Ba3Ca2Cl9 in I-4m2 | r2SCAN+rVV10 | density ρ 3.10 g/cc | atomization energy per atom 4.38 eV/atom | electronic DOS g(EF) 0.029 per eV per atom
Cs2CuZn2Se4 in Ibam | r2SCAN+rVV10 | density ρ 5.19 g/cc | energy relative to competing phases 57 meV/atom | atomization energy per atom 3.12 eV/atom
Dy4Tl3 in R-3 | DFT (PBE) | density ρ 10.71 g/cc | energy relative to competing phases 46 meV/atom | electronic DOS g(EF) 0.98 per eV per atom
Sr3AgAu2Sb3 in P63/mmc | DFT (r2SCAN) | density ρ 7.35 g/cc | energy relative to competing phases 1 meV/atom | atomization energy per atom 3.50 eV/atom
BaBiTeS2 in P21/m | r2SCAN+rVV10 | density ρ 6.01 g/cc | energy relative to competing phases 38 meV/atom | electronic DOS g(EF) 0.18 per eV per atom
CsBi2O3I in R3m | r2SCAN+rVV10 | density ρ 5.87 g/cc | energy relative to competing phases 107 meV/atom | atomization energy per atom 3.61 eV/atom
PbMn2ZrO6 in Pmc21 | r2SCAN+rVV10 | density ρ 7.43 g/cc | energy relative to competing phases 70 meV/atom | atomization energy per atom 5.70 eV/atom | electronic DOS g(EF) 0.14 per eV per atom
lithium orthotitanate (Li4TiO4) in I41/a | DFT (r2SCAN) | density ρ 2.80 g/cc | atomization energy per atom 4.96 eV/atom
CuMnWCl6 in P3 | r2SCAN+U | density ρ 4.00 g/cc | energy relative to competing phases 26 meV/atom
rhombohedral BaCeO3 in R-3c | DFT (r2SCAN) | density ρ 6.30 g/cc | energy relative to competing phases -36 meV/atom | atomization energy per atom 6.33 eV/atom; vs experiment: BaCeO3 (perovskite type, Pnma): density = 6.355 g/cm³ (X-ray cell volume)
epsilon-iron monosilicide in P213 | DFT (r2SCAN) | density ρ 6.41 g/cc | atomization energy per atom 4.94 eV/atom | electronic DOS g(EF) 0.57 per eV per atom; vs experiment: density = 6.1 g/cm³ (cubic, 298 K)
Pt4AlSi in P4/nmm | DFT (r2SCAN) | density ρ 14.77 g/cc | energy relative to competing phases 13 meV/atom | atomization energy per atom 6.01 eV/atom | electronic DOS g(EF) 0.17 per eV per atom